Calculated properties

* a-Ta2O5 slab with 4.7 surface OH per nm², reaction Hf(OtBu)4 → Hf(OtBu)3* + OtBu* (Hf(OtBu)4 = tetrakis(tert-butoxo)hafnium), 1.27 nm² cell: r2SCAN+rVV10 (remark: crowded by its periodic images; one patch of a glass that a learned potential made; the slab has a lower form) Bader charge of the reacting Ta atom at the transition state 3.03 e, Bader charge of the reacting Hf atom at the transition state 2.66 e